r²SCAN+rVV10 run on LiZnGaAs2 (P-4m2, No. 115), (112) surface plane finished: surface energy = 0.69 J/m2
DFT (r2SCAN) run on Sr8InSn7O24 (P-1, No. 2), (101) surface plane finished: surface energy = 1.34 J/m2
DFT (r2SCAN) run on Mn2FeAl (Pmma, No. 51), (001) surface plane finished: surface energy = 1.67 J/m2
DFT (r2SCAN) run on Au2NiAl (P4mm), (102) surface, no spin finished: surface energy = 1.27 J/m2
DFT (r2SCAN) run on ZrCuSi (Pnma, No. 62), (101) surface plane finished: surface energy = 2.00 J/m2
DFT (PBEsol) run on Ti5Ga2 (P21/m, No. 11), (101) surface plane finished: surface energy = 2.22 J/m2
DFT (r2SCAN) run on GaHf6N3 (P21/m, No. 11), (20-1) surface plane finished: surface energy = 1.60 J/m2
DFT (r2SCAN) run on CsC6O3NH4 (P21/c, No. 14), (010) surface plane finished: surface energy = 0.12 J/m2
DFT (r2SCAN) run on Hf2TaGe2 (P4/mbm, No. 127), (221) surface plane finished: surface energy = 2.07 J/m2
r²SCAN+rVV10 run on Ba3SnO5 (P4/mmm, No. 123), (001) surface plane finished: surface energy = 0.68 J/m2
DFT (r2SCAN) run on Sc2WRu5B2 (P4/mbm, No. 127), (110) surface plane finished: surface energy = 2.66 J/m2
DFT (r2SCAN) run on BaBe2N2 (I4/mcm, No. 140), (103) surface plane finished: surface energy = 0.96 J/m2
r²SCAN+U+rVV10 run on Cu3O2(O2) (P-1, No. 2), (10-1) surface plane finished: surface energy = 1.06 J/m2
DFT (r2SCAN) run on HfOSe (P213, No. 198), (221) surface plane finished: surface energy = 0.81 J/m2
r²SCAN+rVV10 run on Ag2CdGeS4 (Pna21, No. 33), (100) surface plane finished: surface energy = 0.39 J/m2
DFT (r2SCAN) run on Th6Pd16In7 (Fm-3m, No. 225), (100) surface plane finished: surface energy = 1.32 J/m2